Calculated properties

Calculations on Ba2CuAu4Ga3 in P-4m2 with r2SCAN yield an interband ε2 (0.5 eV) of 54, an interband ε2 (0.75 eV) of 32, an interband ε2 (1 eV) of 34, an interband ε2 (1.25 eV) of 28, an interband ε2 (1.5 eV) of 24 and an interband ε2 (2 eV) of 18.
Calculations on Sr2Rh3AgSb4 in P-4m2 with r2SCAN yield an interband ε2 (3 eV) of 5.5 and an interband ε2 (5 eV) of 7.0.
With r2SCAN, we obtain for Ca2Ag3ZnSn4 in P-4m2 an interband ε2 (3 eV) of 17 and an interband ε2 (5 eV) of 5.0.
With r2SCAN, we obtain for YScRuIn in P4mm an interband ε2 (3 eV) of 14 and an interband ε2 (5 eV) of 8.0.
With r2SCAN, we obtain for Mg3SnN in Pm-3m an interband ε2 (3 eV) of 9.4 and an interband ε2 (5 eV) of 11.
Calculations on V2Rh9Cu in P4/mmm with r2SCAN yield an interband ε2 (3 eV) of 20 and an interband ε2 (5 eV) of 5.3.
Calculations on Mg8Ir2Zn in C2/m with r2SCAN yield an interband ε2 (3 eV) of 11 and an interband ε2 (5 eV) of 4.3.
Calculations on Zr7Ni3 in P6_3mc with r2SCAN yield an interband ε2 (0.5 eV) of 108, an interband ε2 (0.75 eV) of 73, an interband ε2 (1 eV) of 46, an interband ε2 (1.25 eV) of 37, an interband ε2 (1.5 eV) of 30 and an interband ε2 (2 eV) of 21.
Calculations on MgPd9In2 in P4/mmm with r2SCAN yield an interband ε2 (0.5 eV) of 85, an interband ε2 (0.75 eV) of 43, an interband ε2 (1 eV) of 26, an interband ε2 (1.25 eV) of 19, an interband ε2 (1.5 eV) of 24 and an interband ε2 (2 eV) of 25.
Calculations on Ce3UO8 in R-3m with r2SCAN+U yield an interband ε2 (3 eV) of 3.4 and an interband ε2 (5 eV) of 3.9.
Calculations on Y2MnGa6 in Fm-3m with r2SCAN yield an interband ε2 (3 eV) of 21 and an interband ε2 (5 eV) of 9.9.
With r2SCAN, we obtain for Sr3O2F in Cmcm an interband ε2 (3 eV) of 0.89 and an interband ε2 (5 eV) of 1.2.
Calculations on LuNi2B2 in C2/c with r2SCAN yield an interband ε2 (0.5 eV) of 60, an interband ε2 (0.75 eV) of 39, an interband ε2 (1 eV) of 35, an interband ε2 (1.25 eV) of 21, an interband ε2 (1.5 eV) of 22 and an interband ε2 (2 eV) of 16.
With r2SCAN, we obtain for NbVRh6 in P4/mmm an interband ε2 (0.5 eV) of 26, an interband ε2 (0.75 eV) of 49, an interband ε2 (1 eV) of 65, an interband ε2 (1.25 eV) of 64, an interband ε2 (1.5 eV) of 64 and an interband ε2 (2 eV) of 53.
Calculations on Ba3Zn4Si4 in Immm with r2SCAN yield an interband ε2 (3 eV) of 14 and an interband ε2 (5 eV) of 6.8.
Calculations on Mg14GaSn in Amm2 with r2SCAN yield an interband ε2 (3 eV) of 3.8 and an interband ε2 (5 eV) of 0.76.